First-principles data

| Compound | Method | W_sep [J/m^2] | Shortest interatomic distance across the interface [angstrom] | Interface dipole Δ [eV] |
|---|---|---|---|---|
| FeSe2 (101) grown on CuAlSe2 (101) | r2SCAN+rVV10 | 0.37 | 2.32 | -0.16 |
| Sb2Te3 (0001) grown on CaWO4 (001) | r2SCAN+rVV10 | 0.27 | 3.21 | -0.16 |